{"compound": "monoclinic ordered Al0.6Ga0.4As0.2Sb0.8", "space_group": "Cm", "method": "LAK", "E_mix (ref. Ga5AsSb4 and Al5AsSb4, both Cm) [meV per atom]": 4.308}